DFT results

- hexagonal pentatitanium trisilicide: r²SCANh Ti spin magnetic moment m<sub>s</sub> 0.00 μB
- B19 PtTi in Pmma, orthorhombic: revPBE+D3 Ti spin magnetic moment m<sub>s</sub> 0.00 μB